Computed values

RbMn$_{2}$AsS [Pnma] | r2SCAN+rVV10 | maximum magnetic moment on an individual atom 4.16 Bohr magnetons | spontaneous magnetization 0.00 T | energy change from FM to the most stable non-FM ordering -224 meV per magnetic atom
Cu$_{4}$Au$_{2}$O$_{7}$ [C2] | r2SCANh | maximum magnetic moment on an individual atom 0.68 Bohr magnetons | spontaneous magnetization 0.00 T | energy change from FM to the most stable non-FM ordering -23 meV per magnetic atom
CaBi$_{2}$Te$_{2}$S$_{2}$ [R$\bar{3}$m] | rev-vdW-DF2 | calculated direct band gap 1.00 eV
lead fluoride [P$\bar{6}$2m], gap: HSE06, wavelength: 589, thickness: 500 | r2SCAN+rVV10 with independent particles and HSE06's gap | ε$_{∞}$ (IPA) 3.65 [lab value: PbF2 (phase not stated): electronic permittivity 3.08]
Ca2NiSi2 [C2/m] | GGA-PBE | density 3.21 g/cc | energy above the convex hull of competing phases 45 meV per atom | E$_{coh}$ 4.07 eV per atom | electronic density of states at the Fermi level N(E$_{F}$) 0.54 per eV per atom
LaCo$_{4}$B [P6/mmm] | GGA-PBE | density 8.20 g/cc | energy above the convex hull of competing phases 26 meV per atom | E$_{coh}$ 5.30 eV per atom | electronic density of states at the Fermi level N(E$_{F}$) 1.09 per eV per atom
K2NiIrO6 [C2/c] | r2SCAN+U | ΔE$_{f}$ -1.2 eV per atom
MnRuF8 [C2221] | r2SCAN+U | density 3.29 g/cc | energy above the convex hull of competing phases 85 meV per atom
CoFeO(AsO$_{4}$) [C2/c] | r2SCAN+U | maximum magnetic moment on an individual atom 3.96 Bohr magnetons | spontaneous magnetization 0.00 T | energy change from FM to the most stable non-FM ordering -63.2 meV per magnetic atom
Si$_{2}$B$_{2}$O$_{7}$ [Cm] | HSE | calculated E$_{g}$ 7.4 eV
Pt$_{5}$Cu$_{4}$Sb [C2/m] | r²SCAN | density 15.63 g/cc | energy above the convex hull of competing phases 9 meV per atom | E$_{coh}$ 4.87 eV per atom | electronic density of states at the Fermi level N(E$_{F}$) 0.33 per eV per atom
cubic cesium tantalate | r²SCAN | density 8.65 g/cc | E$_{coh}$ 6.05 eV per atom